Crystal  Space group  Method  Remark  Result
La₃NSe₃  #62  r2SCAN+rVV10  -  dE_g/dP -82.3 meV/GPa; calculated hydrostatic deformation potential of the gap (dE_g/dlnV) 3.88 eV; calculated a_V (lowest direct gap) 3.88 eV; bulk modulus 47.1 GPa
Tm₂CuB₄O₁₀  #14  r²SCAN  4f levels left out; 4f moments left out  dE_g/dP -7.4 meV/GPa; calculated hydrostatic deformation potential of the gap (dE_g/dlnV) 1.54 eV; calculated a_V (lowest direct gap) 1.37 eV; d(log moment)/d(log volume) 0.10; bulk modulus 208 GPa
K₂Co₃S₄  #69  r²SCAN  -  dE_g/dP 12.2 meV/GPa; calculated hydrostatic deformation potential of the gap (dE_g/dlnV) -0.32 eV; calculated a_V (lowest direct gap) -0.40 eV; d(log moment)/d(log volume) 0.02; bulk modulus 26.2 GPa
Na₃Ag₃W₂O₆F₆  #148  r²SCAN  -  dE_g/dP -14.9 meV/GPa; calculated hydrostatic deformation potential of the gap (dE_g/dlnV) 0.85 eV; calculated a_V (lowest direct gap) 1.31 eV; bulk modulus 57.3 GPa
BaLa₂IrO₆(O₂)  #10  r²SCAN  -  dE_g/dP -12.6 meV/GPa; calculated hydrostatic deformation potential of the gap (dE_g/dlnV) 1.50 eV; calculated a_V (lowest direct gap) 1.52 eV; d(log moment)/d(log volume) 0.26; bulk modulus 120 GPa
Pb₂TmSbO₆  #148  r²SCAN  4f levels left out  dE_g/dP 3.4 meV/GPa; calculated hydrostatic deformation potential of the gap (dE_g/dlnV) -0.46 eV; calculated a_V (lowest direct gap) -0.46 eV; bulk modulus 136 GPa
Ni₂Mn₃O₈  #12  r2SCAN+U  -  dE_g/dP 14.2 meV/GPa; calculated hydrostatic deformation potential of the gap (dE_g/dlnV) -2.08 eV; calculated a_V (lowest direct gap) -2.55 eV; d(log moment)/d(log volume) 0.43; bulk modulus 146 GPa
SrCu3O4  Cmmm  r²SCAN  -  dE_g/dP 1.0 meV/GPa; calculated hydrostatic deformation potential of the gap (dE_g/dlnV) -0.07 eV; calculated a_V (lowest direct gap) 0.06 eV; d(log moment)/d(log volume) 0.11; bulk modulus 69.7 GPa
ZnVO₃F  #11  r²SCAN  -  dE_g/dP -20.6 meV/GPa; calculated hydrostatic deformation potential of the gap (dE_g/dlnV) 2.53 eV; calculated a_V (lowest direct gap) 2.22 eV; bulk modulus 123 GPa
CuMg₂Nb₂O₈  #15  r²SCAN  -  dE_g/dP -20.7 meV/GPa; calculated hydrostatic deformation potential of the gap (dE_g/dlnV) 2.83 eV; calculated a_V (lowest direct gap) 2.97 eV; d(log moment)/d(log volume) -0.06; bulk modulus 137 GPa
MnAl₂Se₃S  #1  r²SCAN  -  dE_g/dP -48.6 meV/GPa; calculated hydrostatic deformation potential of the gap (dE_g/dlnV) 1.96 eV; d(log moment)/d(log volume) 0.04; bulk modulus 40.3 GPa
SrAl2As2O7  R32  r²SCAN  -  dE_g/dP -18.6 meV/GPa; calculated hydrostatic deformation potential of the gap (dE_g/dlnV) 1.31 eV; calculated a_V (lowest direct gap) 0.30 eV; bulk modulus 70.5 GPa
LiCrP2O7  P21  r2SCAN+U  -  dE_g/dP 46.1 meV/GPa; calculated hydrostatic deformation potential of the gap (dE_g/dlnV) -3.23 eV; calculated a_V (lowest direct gap) -3.36 eV; d(log moment)/d(log volume) 0.03; bulk modulus 70.1 GPa
Sr₂InAlS₅  #36  r²SCAN  -  dE_g/dP 39.4 meV/GPa; calculated hydrostatic deformation potential of the gap (dE_g/dlnV) -1.95 eV; calculated a_V (lowest direct gap) -1.95 eV; bulk modulus 49.6 GPa
Rb3CuS2  R-3c  r2SCAN+rVV10  -  dE_g/dP 129 meV/GPa; calculated hydrostatic deformation potential of the gap (dE_g/dlnV) -2.74 eV; calculated a_V (lowest direct gap) -2.74 eV; bulk modulus 21.2 GPa
BaB5O7F3  Cmc21  r²SCAN  -  dE_g/dP 168 meV/GPa; calculated hydrostatic deformation potential of the gap (dE_g/dlnV) -4.52 eV; calculated a_V (lowest direct gap) -4.52 eV; bulk modulus 26.9 GPa